Calculated properties

r2SCAN + transition-state theory with r2SCAN vibrations gives the Si vacancy on Ni/Si-terminated fluorite NiSi2(110) (unreconstructed) (remark: this method missed its lab check on pure metals' adatoms; which defect holds an off-stoichiometry is unsure; this ideal face wouldn't be stable in equilibrium) a log10 of the mass-transfer surface diffusivity δ$_s$·D$_s$ in cm^3/s along [$\bar{1}$10] at 100 °C, stoichiometric composition of -40.8, a log10 of the mass-transfer surface diffusivity δ$_s$·D$_s$ in cm^3/s along [$\bar{1}$10] at 300 °C, stoichiometric composition of -29.4 and a log10 of the mass-transfer surface diffusivity δ$_s$·D$_s$ in cm^3/s along [$\bar{1}$10] at 400 °C, stoichiometric composition of -26.2.
PBEsol + transition-state theory with r2SCAN vibrations predicts that the Ir adatom on the Si-terminated (011) surface of MnP-type IrSi (most stable termination, unreconstructed) (remark: the same calculation in r2SCAN missed its lab check on pure metals' adatoms; the perfect crystal would probably distort at 0 K; the crystal distorts easily, so it may depend on the cell; may not be converged with the cell's size) has a log10(δD_s / cm³ s⁻¹) at 100 °C across [100], stoichiometric crystal of -46.7, a log10(δD_s / cm³ s⁻¹) at 300 °C across [100], stoichiometric crystal of -33.9 and a log10(δD_s / cm³ s⁻¹) at 400 °C across [100], stoichiometric crystal of -30.4.